First-principles data

When NH₃* → NH₂* + H* on Mo(321) precovered with 9.0 CO/nm² (1.11 nm² surface supercell) is calculated with harmonic transition-state theory on r²SCAN+rVV10//rev-vdW-DF2 (remark: the same calculation in rev-vdW-DF2 missed its lab check on clean surfaces' barriers; the layer has a lower arrangement that the search missed; the search may have missed a lower arrangement of the layer; any barrier to entering the layer is left out), the log10 of the reaction probability per collision from the gas (300 °C, if the layer doesn't block it) is -0.9.
When the reaction Ru(tmm)(CO)₃* → Ru(CO)₃* + tmm* on Ru(101̄5) precovered with 11.8 H per nm² (1.69 nm² cell, tmm: trimethylenemethane) is calculated with harmonic transition-state theory on r²SCAN+rVV10//rev-vdW-DF2 (remark: the same calculation in rev-vdW-DF2 missed its lab check on clean surfaces' barriers; may be too fast, as any rise to the separated fragments isn't counted), the log10 of the reaction probability per collision from the gas (300 °C, if the layer doesn't block it) is 0.0.